DFT results

Calculations on Mg2Ga2Ti2O9 (Cc) (no spin) with r²SCAN+U yield a formation energy of -2.86 eV/atom.